(100)-oriented tetragonal CoTi2Ge2 surface (P4/mbm, tetragonal), d_slab = 12.1 Å | DFT (r2SCAN) | work function: 4.00 eV
orthorhombic CoPt2 (Cmcm, orthorhombic) | SevenNet-l3i5 (machine-learned potential) | volume: 14.3 Å³ per atom
In2AlN2As (P3m1), neutral In vacancy (4-fold site), 24-atom cell | DFT-LDA | density of states within about 0.4 eV of the Fermi level: 0.376 states/eV per atom
(110)-oriented wolframite-type FeMoO4 surface (P2/c, monoclinic), d_slab = 7.1 Å | hybrid DFT (HSE06) (remark: doubtful) | computed band gap: 0.60 eV
orthorhombic Sr3CaFePtO8 (Amm2, orthorhombic) | DFT (r2SCAN) | density of states within about 0.4 eV of the Fermi level: 0.295 states/eV per atom | spin polarisation near the Fermi level: 4.35 % | largest spin moment on one atom: 3.381 μB
monoclinic Ga7As6Sb (Cm, monoclinic), neutral V_Ga center (site 2 of 7), 42-atom host supercell, chemical potentials taken from the elemental phases | PET-OMat-S (machine-learned potential) | defect formation energy: 2.85 eV
monoclinic Y4N2SSe2 (C2/m, monoclinic) | DFT (PBEsol) | volume: 21.6 Å³ per atom
tetragonal Ag3AuIn8 (P422, tetragonal) | DFT-LDA | volume: 21.0 Å³ per atom
tetragonal Zr2TiCu (P4/mmm, tetragonal) | DFT (PBEsol) | elastic constant C13: 102.4 GPa | elastic constant C33: 151.4 GPa | elastic constant C44: 66.82 GPa | Poisson's ratio (Hill average): 0.326 | longitudinal speed of sound in a polycrystal: 5.154 km/s | transverse speed of sound in a polycrystal: 2.618 km/s
rhombohedral Li2CaAg2P2 (R-3m, rhombohedral) | AM05 | density of states within about 0.2 eV of the Fermi level: 0.099 states/eV per atom
InGa2Sb3 (Cc) | hybrid DFT (HSE06) | computed widest gap near the Fermi level: 0.517 eV | computed gap between filled and empty levels: 0.517 eV
Ag2HgSnSe4 (Pmn21), Fe substituting for Ag, 1 in 8 | PET-OMat-S (machine-learned potential) | substitution energy: 0.49 eV
kotulskite (PdTe) (P63/mmc), Ta substituting for Pd, 1 in 16 | DFT (r2SCAN) | lattice constant a: 4.200 Å | lattice constant c: 5.742 Å | mean distance from the doped site to its 8 nearest neighbours: 2.831 Å | change in volume per atom: 0.952 %
LaY3Sc4O12 (Pm), Lu substituting for Sc (site 2 of 2), 1 in 8 | DD-r2SCANH | computed widest gap near the Fermi level: 6.974 eV | computed gap between filled and empty levels: 6.974 eV
Cr2GaN MAX phase, Al_Cr center, 1 of 16 replaced | BEEF-vdW (remark: doubtful: it includes the strain energy of another functional's geometry) | substitution energy: -0.89 eV
IrAgBi2O8 (P2/m), Te substituting for Bi, 1 in 4 | DFT (r2SCAN) | lattice constant a: 4.642 Å | lattice constant b: 6.955 Å | lattice constant c: 4.813 Å | mean distance from the doped site to its 6 nearest neighbours: 1.984 Å | change in volume per atom: -1.994 %
monoclinic Cd8Se3Te5 (Cm, monoclinic), Zn_Cd center (site 5 of 5), 1 of 16 replaced | HSE12s | computed widest gap near the Fermi level: 1.462 eV | computed gap between filled and empty levels: 1.462 eV
(0001)-oriented hexagonal Ba3AlN3 surface (P63/m, hexagonal), d_slab = 11.1 Å | hybrid DFT (HSE06) | computed smallest direct gap: 1.477 eV
tetragonal LaGaAl3 (I4mm, tetragonal) | OFR2 | density of states within about 0.4 eV of the Fermi level: 0.464 states/eV per atom
Mo2O3, (10-11)-oriented film, thickness ≈ 10 Å, S substituted for the outermost O | BEEF-vdW | density of states within about 0.2 eV of the Fermi level: 0.351 states/eV per atom
orthorhombic HfTi2GeO8 (Cmmm, orthorhombic) | DFT (PBEsol) | onset of strong absorption (10 per μm): 3.114 eV | reflectance at 589 nm: 21.66 % | refractive index at 589 nm: 2.741 | extinction coefficient at 589 nm: 0.005 | refractive index at 193 nm: 2.487 | extinction coefficient at 193 nm: 1.341
monoclinic SrPtIn2 (P21/m, monoclinic) | DFT-LDA | density of states within about 0.4 eV of the Fermi level: 0.422 states/eV per atom
NiCuF6 (R-3) | r2SCAN+rVV10 (remark: doubtful: it includes the strain energy of another functional's geometry) | energy of formation: -1.82 eV per atom
tetragonal MnFeIr6 (P4/mmm, tetragonal) | DFT (r2SCAN) | density of states within about 0.4 eV of the Fermi level: 0.907 states/eV per atom | spin polarisation near the Fermi level: 45.89 % | largest spin moment on one atom: 3.142 μB